Computed values

At the HISS level, a regular Si atom (as a self-trapping site) near the interface of SiO2 on Si(001) (model 3) (4.1 Å into the amorphous SiO2 from interface 2, at a site bonded to 4 O) (remark: one site in one model; shallow levels aren't counted) shows a stable charge state throughout the Si band gap of 0.00 e.

At the TASK level, interstitial O near the interfaces of the HfO₂/SiO₂ stack on Si(001) (1.9 Å into the amorphous HfO2 from interface 2, the first interface of SiO2 with HfO2, bonded to 2 Hf + 1 O at charge 0, bonded to 3 Hf at charge -2) (remark: one site in one model; shallow levels aren't counted) shows a stable charge state throughout the Si band gap of -2 e.